DFT results

LDA run on monoclinic PbBiO2F [P2_1/m], neutral O-site vacancy (next to 3 Bi and 1 Pb), 30-atom cell, from the pure elements (remark: doubtful: it includes the strain energy of another functional's geometry) finished: formation enthalpy = 3.69 eV
HSE06 run on TiPdZnAl [F-43m], (110) surface, 8.7 Å film (remark: doubtful: it includes the strain energy of another functional's geometry) finished: surface energy = 1.36 J m⁻²
PBEsol+DMFT run on monoclinic titanium platinum silicide (Ti3PtSi4) [Pm], neutral Ti antisite on the Pt site, 32-atom cell finished: largest persistent d-electron local moment in the paramagnet = 0.143 Bohr magnetons, largest instantaneous d-electron local moment = 1.649 Bohr magnetons
optB86b-vdW run on monoclinic aluminum niobate (AlNbO4) [P2] (remark: doubtful: it includes the strain energy of another functional's geometry) finished: E_f = -2.76 eV/atom
PBEsol run on V2Pd9Bi [P4/mmm], neutral Bi-on-Pd antisite (site 4 of 4), 24-atom cell, from the pure elements finished: formation enthalpy = 1.30 eV
PBEsol run on hexagonal Zr3PdNiCuAl3 [P-6] finished: cell volume per atom = 16.4 Å^3/atom
HISS run on MgY2S3, (100) film, about 8 Å thick ({110} on the underlying cubic axes), with La for the outermost Y finished: E_vac − E_F = 2.21 eV
r2SCAN run on HfNi4Al3 [R-3m] finished: density of states within about 0.4 eV of the Fermi energy = 0.504 states/eV per atom
r2SCAN run on trigonal ordered ZnGeTe0.25Se0.75 [P3m1] finished: cell volume per atom = 20.3 Å^3/atom
r2SCAN+D3(BJ)-ATM run on tetragonal ordered LaRh2Ga1.5Al0.5 [P-4m2] finished: density of states within about 0.4 eV of the Fermi energy = 0.516 states/eV per atom
PBEsol run on monoclinic Pd-In-Al compound Pd8InAl2 [C2/m] finished: bulk modulus B = 174 GPa
N12 run on orthorhombic Co-Ni-Pt compound Co10Ni5Pt [Immm] (remark: doubtful: it includes the strain energy of another functional's geometry) finished: E_f = 0.00 eV/atom
rMS-RPBEl run on Co2Hf3Si4 [C2/m] finished: calculated electronic band gap = 0.00 eV
PBEsol run on triclinic Al3BNAs3 [P1] (remark: doubtful: it relaxed to a cell whose proportions differ from the given one's by over 8%) finished: density of states within about 0.4 eV of the Fermi energy = 0.106 states/eV per atom
TM run on orthorhombic ordered In0.75Al0.25As0.5Sb0.5 [Pmm2], neutral In antisite on the Sb site (next to 4 In), 32-atom cell, from the pure elements (remark: doubtful: it includes the strain energy of another functional's geometry) finished: formation enthalpy = 1.39 eV
r2SCAN+rVV10 run on YGeS [I4/mmm], Bi substituting for Ge, 1 in 10 (remark: doubtful) finished: ΔE_sub = -0.20 eV